Computed values

Crystal; Case; Method; Remark; Electric quadrupole coupling constant C_Q of the O-17 nucleus [MHz]; EFG tensor asymmetry
non-crystalline InGaZnO4; "O atom (bonded to 2 In and 2 Zn; 2.78 Å from the defect) at interstitial H (charge -1; as H on metal; nearest metals Zn at 1.7 Å, In at 2.1 Å, Zn at 2.9 Å, Ga at 3.0 Å and In at 3.2 Å)"; r²SCAN; "such values missed their lab check; a learned potential made the glass; usually not the lowest form at this charge; includes a lasting rearrangement of the glass"; 2.13; 0.49